crystal	system	functional	calculated smallest direct gap [eV]
MgZnO2	(11-20) film, about 8 Å thick ({110} on the underlying cubic axes)	GGA-PBEsol	0.925